Crystal	Space group	Theory	PBEsol gap of the bands other than f, at the valence in the Hubbard-I limit [eV]
Sr2YbTaO6	P21/c	GGA-PBEsol	3.9
YbNi4P2	P4_2/mnm, No. 136	GGA-PBEsol	0.0
Sr2EuSbO6	Fm-3m, No. 225	GGA-PBEsol	3.6
europium(III) hydroxide	P2_1/m, No. 11	GGA-PBEsol	4.2
LaSmSb	I4/mmm, No. 139	GGA-PBEsol	0.0
EuBiO4	C2/c, No. 15	GGA-PBEsol	0.7
zircon-type ytterbium orthovanadate	-	GGA-PBEsol	2.9
ytterbium oxychloride	R-3m, No. 166	GGA-PBEsol	4.5